DFT results

| formula | space group | case | functional | remark | isotropic hyperfine coupling constant of ⁶⁷Zn [MHz] | b(⁶⁷Zn) (hyperfine convention A∥ = a + 2b) [MHz] |
|---|---|---|---|---|---|---|
| wurtzite zinc monoxide | - | sodium on the zinc site neighboring copper on the zinc site, charge 0, spin 1, about Cs symmetry, nucleus: Zn with 4 O at 1.96 to 1.97 Å, 3.25 Å from the atom with the most spin, mean of 2 alike | DD-PBE0 on HSE06 geometries | the isotropic part lacks core polarization | -3.81 | 0.49 |
| HfZrO4 | Pc | Zn on Hf's site, polar orthorhombic phase, Hf and Zr in alternate (001) planes, charge -1, spin 1/2, about C1 symmetry, nucleus: Zn with 6 O at 2.09 to 2.26 Å, part of the defect, 2.09 Å from the atom with the most spin | PBEsol on HSE06 geometries | this charge is never the stable one; the isotropic part lacks core polarization | -17.0 | 1.64 |
| diamond cubic elemental silicon | Fd-3m, cubic | zinc at a substitutional site neighboring sulfur at a substitutional site, charge +1, spin 1/2, about Cs symmetry, nucleus: Zn with 3 Si at 2.34 to 2.41 Å and 1 S at 2.59 Å, part of the defect, 2.41 Å from the atom with the most spin | PBEsol on HSE06 geometries | probably depends on the cell's size; the isotropic part lacks core polarization | -5.43 | 6.31 |
| w-aluminium nitride | - | zinc on the aluminum site neighboring germanium on the aluminum site, charge +1, spin 1/2, about C1 symmetry, nucleus: Zn with 4 N at 1.95 to 2.22 Å, part of the defect, 2.22 Å from the atom with the most spin | HSE06 | the isotropic part lacks core polarization | -52.9 | 8.73 |
| monoclinic indium gallium zinc oxide (InGaZnO4) | P2/m, monoclinic | nitrogen on the oxygen site neighboring nitrogen on the oxygen site, Ga and Zn ordered in rows, charge -1, spin 1/2, on the O site with 2 Ga and 2 Zn at a mean 2.03 Å and the O site with 2 Ga and 2 Zn at a mean 2.03 Å, about C1 symmetry, nucleus: Zn with 1 N at 1.98 Å and 3 O at 1.98 to 2.01 Å, 1.98 Å from the atom with the most spin | PBEsol on HSE06 geometries | the isotropic part lacks core polarization | -20.9 | -2.10 |